Simulation summary

crystal  space group  theory  heat of formation [eV per atom]
ZrBe2C2  P-3m1, No. 164  r²SCAN  -0.50